DFT results

Crystal, System, Functional, C_Q(⁶⁹Ga) [MHz], Voronoi spin population of the atom [electrons]
GaN, "Ga-on-N antisite defect, charge -1, spin 1/2, about Cs symmetry, nucleus: Ga with 3 N at 1.94 to 1.99 Å and 1 Ga at 2.22 Å, 2.22 Å from the atom with the most spin, mean of 2 alike", r²SCAN on HSE06 geometries, -19.0, 0.062